Simulation summary

| Crystal | System | Theory | Remark | Ground-state Ge partial charge from intrinsic atomic orbitals [e] |
|---|---|---|---|---|
| pseudomorphic Si$_{0.5}$Ge$_{0.5}$ layer on the Si(001) substrate | Ge atom (bonded to 3 Si at 2.41 to 2.65 Å and 1 Ge at 2.45 Å; 2.1 Å from the defect's centre; 0.9 Å into the Si0.5Ge0.5 from the interface) at a Ge vacancy (charge -2; 2.1 Å into the Si0.5Ge0.5 from the interface) in a stack | hybrid DFT (HSE06) | one small model of the interface | -0.15 |
| Ge(001)–GeO$_{2}$ interface | Ge atom (bonded to 2 O at 1.77 to 1.78 Å and 2 Ge at 2.44 to 2.46 Å; 0.6 Å into the amorphous GeO2 from the interface) in a stack | hybrid DFT (HSE06) | one small model of the interface | 0.93 |
| SiO2 on Si0.75Ge0.25(001) strained to Si | Ge atom (bonded to 3 Si at 2.34 to 2.38 Å and 1 Ge at 2.42 Å; 2.4 Å from the defect's centre; 4.8 Å into the Si0.75Ge0.25 from the interface) at a Si vacancy (charge -1; spin moment 1 μB; 3.4 Å into the Si0.75Ge0.25 from the interface) in a stack | hybrid DFT (HSE06) | one small model of the interface; the alloy is an ordered stand-in; atoms move off their sites; a bond of the stack has broken; the defect has rebonded away from its first site | -0.08 |